DFT results

amorphous InGaZnO4 of low density (5.24 g/cm³), Ga atom (neighbours O at 1.85, 1.86 and 1.87 Å; nearest metal Ga at 2.95 Å; 1.8 Å from the defect) with the most spin in its sphere at an O vacancy (charge +1; the missing O was bonded to 1 Ga and 3 Zn; nearest metals Ga at 1.8 Å, Zn at 2.5 Å, Zn at 2.5 Å, Zn at 2.7 Å and Zn at 3.7 Å) by r²SCAN (remark: a learned potential made the glass; this form is never the stable one in HSE06) → net s spin on the atom (in its PAW sphere) 0.134 electrons, net p spin on the atom (in its PAW sphere) 0.123 electrons, net d spin on the atom (in its PAW sphere) 0.002 electrons
gallium zinc oxide (amorphous, 1 Ga per 1 Zn), O atom (neighbours Ga at 1.92 Å (which has 3 O), Zn at 1.97 Å (4 O), Zn at 2.04 Å (4 O), Zn at 2.08 Å (4 O); 3.25 Å from the defect) at an O vacancy holding one H (charge 0; as H on metal; the missing O was bonded to 2 Ga and 2 Zn; nearest metals Ga at 1.8 Å, Ga at 1.8 Å, Zn at 2.3 Å, Zn at 2.3 Å and Zn at 3.5 Å) by LAK on r2SCAN geometries (remark: a learned potential made the glass; this form is never the stable one in HSE06) → net s spin on the atom (in its PAW sphere) 0.011 electrons, net p spin on the atom (in its PAW sphere) 0.072 electrons